crystal	system	method	remark	result
wurtzite ZnS with Cd on 4.17% of the cation sites	stress-free, one quasi-random Zn46Cd2S48 cell, uniform polarization reversal through the layered hexagonal structure	HSE06 on r2SCAN+rVV10 geometries	-	calculated band gap (at the transition state) 2.6 eV
rock-salt MgO with 1 Al for Mg and 1 Li for Mg in 16 formula units	lowest arrangement found, stress-free, space group I4/mmm	HSE06 on r2SCAN+rVV10 geometries	not checked against measurements	calculated band gap 6.8 eV